amorphous InGaZnO4 (a-InGaZnO4), In atom (bonded to 6 O; 3.71 Å from the defect) at an O vacancy holding one H (charge +1; as H on metal; the missing O was bonded to 1 In, 1 Ga and 2 Zn; nearest metals Ga at 2.0 Å, Zn at 2.2 Å, Zn at 2.4 Å, In at 3.0 Å and Ga at 3.1 Å) by r2SCAN (remark: such values missed their lab check, which had only other elements; a learned potential made the glass) -> ¹¹⁵In quadrupolar coupling constant C_Q -154 MHz, EFG tensor asymmetry 0.34